Formula	System	Theory	Remark	Shortest bond from adsorbate C to surface La [Å]	Shortest bond from adsorbate O to surface La [Å]	Shortest bond from adsorbate C to surface O [Å]	Largest change in C-O bond length on adsorption [Å]
CO2 adsorbed on the clean La2O3(0001) surface of the hexagonal phase	coverage 0.83 per nm², intact	r2SCAN+rVV10	a bond of the surface opens	2.89	2.59	1.29	0.129